Calculations on a free-standing (101) slab of polar orthorhombic (Pca21) ZrO2 with 12 cation layers (P ∥ c, 3 H2O(ads) per face and 1 H⁺ transferred (+ face → − face) per 37 Å² cell) with r²SCAN+rVV10 (remark: not checked against measurements) yield an average bond distance in metal layer 7 counting from the positively polarised surface of 2.148 angstrom, an average bond distance in metal layer 8 counting from the positively polarised surface of 2.148 angstrom, an average bond distance in metal layer 9 counting from the positively polarised surface of 2.148 angstrom, an average bond distance in metal layer 10 counting from the positively polarised surface of 2.146 angstrom, an average bond distance in metal layer 11 counting from the positively polarised surface of 2.143 angstrom and an average bond distance in metal layer 12 counting from the positively polarised surface of 2.138 angstrom. With r²SCAN+rVV10, we obtain for an isolated slab with 8 metal-atom layers built from bulk P21/c Hf0.5Zr0.5O2 in the (011) orientation (interleaved Hf and Zr planes, both faces modified with 1 NH-for-O replacement(s) each per 38 Å² cell) (remark: not checked against measurements; sensitive to the arrangement of H) a layer-averaged bond length for cation layer 7 (layer 1 at the face with the higher vacuum level) of 2.130 angstrom and a layer-averaged bond length for cation layer 8 (layer 1 at the face with the higher vacuum level) of 2.084 angstrom. Calculations on a free-standing (011) film of 12 cation layers cut from polar orthorhombic (Pca21) HfO2 (polar axis c, bare) with r²SCAN+rVV10 (remark: not checked against measurements; it may have no barrier to the lower form; only metastable) yield an average bond distance in metal layer 7 counting from the positively polarised surface of 2.116 angstrom, an average bond distance in metal layer 8 counting from the positively polarised surface of 2.120 angstrom, an average bond distance in metal layer 9 counting from the positively polarised surface of 2.115 angstrom, an average bond distance in metal layer 10 counting from the positively polarised surface of 2.119 angstrom, an average bond distance in metal layer 11 counting from the positively polarised surface of 2.121 angstrom and an average bond distance in metal layer 12 counting from the positively polarised surface of 2.077 angstrom.